Simulation summary

r2SCAN + SOC gives holes in tetragonal CdAg2SiSe4 (I-42m, #121) (remark: The undoped crystal's own electrons and holes change the coefficient by 10 μV/K or more up to 10¹⁹ per cm³ at 900 K, and the second set's often at heavier doping and lower temperature too. Those values hang on the gap, and on giving electrons and holes the same relaxation time. r2SCAN usually makes a gap too narrow. HSE06 gives these bands a gap of 1.40 eV) a thermoelectric power at 600 K and a carrier density of 1e+18 cm⁻³ of 678 uV/K, a thermoelectric power at 600 K and a carrier density of 1e+19 cm⁻³ of 482 uV/K, a thermoelectric power at 600 K and a carrier density of 1e+20 cm⁻³ of 287 uV/K and a thermoelectric power at 600 K and a carrier density of 1e+21 cm⁻³ of 120 uV/K.
PBEsol on HSE06 bands + SOC gives n-type carriers in cubic ZnCd3Te4 (P-43m, #215) a drift mobility μ_d at room temperature of 1400 cm²/Vs, a weighted mobility μ_w at room temperature of 46 cm²/Vs, a D(300 K) of 36 cm²/s, a momentum scattering time (300 K) of 86 fs, a relative contribution of the acoustic branches to electrical resistivity (nearest 5%) of 0.00 and a m*_cond(300 K) of 0.11 m_e.
r2SCAN+U gives trigonal Sn2NiBa3O9 (P-3m1, #164) (at a temperature of 300 K) a lattice thermal conductivity of 3.6 W/m·K, an isotopically pure lattice thermal conductivity of 3.6 W/m·K, a lattice contribution to the thermal conductivity with 100 nm grains of 2.8 W/m·K, a lattice component of thermal diffusivity of 1.4 mm²/s, a constant-volume heat capacity of 2.62 MJ/(m³ K) and an anharmonic linewidth/frequency (heat-capacity-weighted, %) of 3.1.
r²SCAN predicts that monoclinic YGeF7 (P21/c, #14) (at a temperature of 300 K) has a wavenumber below which modes carry 50% of the heat in a polycrystal with 100 nm grains of 59 cm^-1 and a wavenumber below which modes carry 90% of the heat in a polycrystal with 100 nm grains of 199 cm^-1.
r²SCAN predicts that rhombohedral TiPdF6 (R-3, #148) (at a temperature of 300 K) has a cubic-to-harmonic force ratio in percent at classical thermal displacements of 21, a percent of heat-carrying phonon scattering due to four-phonon processes of 18 and a Wigner coherence term as a percentage of total κ_L of 6.
HSE06 predicts that rhombohedral Fe3Sb4O6F6 (R3m, #160) has an electronic dielectric constant of 3.29, a refractive index of 1.81, a Δn of 0.003, a below-gap reflectance of 0.084 and an electronic polarizability of 29.5 Å³ per formula unit.
r2SCAN+U gives orthorhombic GaInCoO4 (Imma, #74) (remark: without LO-TO splitting) a highest-frequency Γ mode without LO–TO splitting of 687 cm^-1.
HSE06 + SOC predicts that n-type carriers in monoclinic GaScO3 (C2/c, #15) has a thermoelectric power at 900 K and a carrier density of 1e+18 cm⁻³ of -551 uV/K, a thermoelectric power at 900 K and a carrier density of 1e+19 cm⁻³ of -354 uV/K, a thermoelectric power at 900 K and a carrier density of 1e+20 cm⁻³ of -172 uV/K and a thermoelectric power at 900 K and a carrier density of 1e+21 cm⁻³ of -69 uV/K.